According to DD-RSH-CAM, a vanadium dopant on a zirconium site in zircon (ZrSiO4) has a V–O nearest-neighbour bond length for charge +1 of 1.96 angstrom, an off-center distance of the V dopant, charge state +1 of 0.00 angstrom, a V–O nearest-neighbour bond length for charge 0 of 2.07 angstrom, an off-center distance of the V dopant, charge state 0 of 0.00 angstrom, a V–O nearest-neighbour bond length for charge -1 of 2.02 angstrom and an off-center distance of the V dopant, charge state -1 of 0.20 angstrom.
According to hybrid DFT (HSE06), a vanadium dopant on a strontium site in cubic strontium titanium oxide (space group Pm-3m) has a V–O nearest-neighbour bond length for charge +3 of 1.73 angstrom, an off-center distance of the V dopant, charge state +3 of 1.00 angstrom, a V–O nearest-neighbour bond length for charge +2 of 1.73 angstrom, an off-center distance of the V dopant, charge state +2 of 1.11 angstrom, a V–O nearest-neighbour bond length for charge +1 of 1.95 angstrom and an off-center distance of the V dopant, charge state +1 of 0.94 angstrom.